With RPBE, we obtain for Mo3Si (trimolybdenum silicide) (Pm-3n, No. 223) (Cr3Si prototype, fully relaxed shear in the (001)[010] slip system) (remark: not checked against measurements; in r2SCAN an instability sets in before the peak) a critical engineering shear strain at the stress peak of 35 %.

Calculations on NiAl3 (nickel trialuminide) (Pnma, No. 62) (cementite-type structure, axes c < a < b, in shear on (110) along [001], other stresses relaxed) with DFT-PBEsol (remark: not checked against measurements) yield a critical engineering shear strain at the stress peak of 14 %.

With DFT-PBEsol, we obtain for Ni2Al3 (P-3m1) (D513 structure, in shear on (11-20) along [0001], other stresses relaxed) (remark: not checked against measurements; the indices depend on the axes' setting, which may be turned 180° about c from the usual one) a critical engineering shear strain at the stress peak of 19.3 %.

With DFT-PBEsol, we obtain for Pt2Si (diplatinum silicide) (I4/mmm, No. 139) (fully relaxed (011)[100] shear deformation) (remark: not checked against measurements; the crystal gives way abruptly) a critical engineering shear strain at the stress peak of 7.9 %.

Calculations on IrAl3 (P63/mmc) (Na3As-type structure, in shear on (11-20) along [1-100], other stresses relaxed) with DFT (r2SCAN) (remark: not checked against measurements) yield a critical engineering shear strain at the stress peak of 19.2 %.

Calculations on InAs (indium arsenide) (F-43m, No. 216) (fully relaxed (110)[001] shear deformation) with RPBE (remark: not checked against measurements) yield a critical engineering shear strain at the stress peak of 28 %.

With DFT-PBEsol, we obtain for CoFe (Pm-3m) (in shear on (112) along [-1-11], other stresses relaxed) (remark: not checked against measurements) a critical engineering shear strain at the stress peak of 17.5 %.

Calculations on BeSe (beryllium selenide) (F-43m, No. 216) (fully relaxed (111)[11-2] shear deformation) with DFT (r2SCAN) (remark: not checked against measurements; another distortion may set in much earlier) yield a critical engineering shear strain at the stress peak of 43.8 %.

With RPBE, we obtain for Ag3Sn (Pmmn, No. 59) (D0a, axes ordered b < c < a, shear system (010)[001] with the remaining five stress components relaxed) (remark: not checked against measurements) a critical engineering shear strain at the stress peak of 10.5 %.

With RPBE, we obtain for AlAs (aluminum arsenide) (F-43m, No. 216) (fully relaxed (001)[110] shear deformation) (remark: not checked against measurements) a critical engineering shear strain at the stress peak of 31.5 %.

Calculations on PdSi (palladium monosilicide) (Pnma, No. 62) (MnP prototype, b < a < c setting, pure shear stress on (010) along [100], other strains free to relax) with DFT (r2SCAN) (remark: not checked against measurements) yield a critical engineering shear strain at the stress peak of 21 %.

With DFT-PBEsol, we obtain for TiO2 (I41/amd) (anatase structure, in shear on (011) along [100], other stresses relaxed) (remark: not checked against measurements) a critical engineering shear strain at the stress peak of 13.1 %.

Calculations on GaN (gallium nitride) (F-43m, No. 216) (fully relaxed (111)[1-10] shear deformation) with DFT (r2SCAN) (remark: not checked against measurements) yield a critical engineering shear strain at the stress peak of 36.5 %.

Calculations on Ti2AlN (P63/mmc, No. 194) (MAX phase, relaxed shear along [-12-10] on (10-10)) with RPBE (remark: not checked against measurements) yield a critical engineering shear strain at the stress peak of 24.5 %.

With DFT (r2SCAN), we obtain for GaP (gallium phosphide) (F-43m, No. 216) (fully relaxed (111)[-1-12] shear deformation) (remark: not checked against measurements) a critical engineering shear strain at the stress peak of 30.2 %.

Calculations on GaSb (gallium antimonide) (F-43m, No. 216) (fully relaxed (111)[11-2] shear deformation) with RPBE (remark: not checked against measurements) yield a critical engineering shear strain at the stress peak of 28 %.

Calculations on AlP (aluminum phosphide) (F-43m, No. 216) (fully relaxed (111)[-1-12] shear deformation) with DFT (r2SCAN) (remark: not checked against measurements; in r2SCAN an instability sets in before the peak) yield a critical engineering shear strain at the stress peak of 32.9 %.

With RPBE, we obtain for CdSe (cadmium selenide) (P63mc, No. 186) (wurtzite phase, under pure shear stress on the (0001) plane in the [1-100] direction) (remark: not checked against measurements) a critical engineering shear strain at the stress peak of 31.5 %.

With RPBE, we obtain for InSb (F-43m) (in shear on (111) along [-1-12], other stresses relaxed) (remark: not checked against measurements) a critical engineering shear strain at the stress peak of 28 %.

With DFT-PBEsol, we obtain for TiB2 (titanium diboride) (P6/mmm, No. 191) (AlB2 prototype, fully relaxed shear in the (0001)[1-100] slip system) (remark: not checked against measurements) a critical engineering shear strain at the stress peak of 28 %.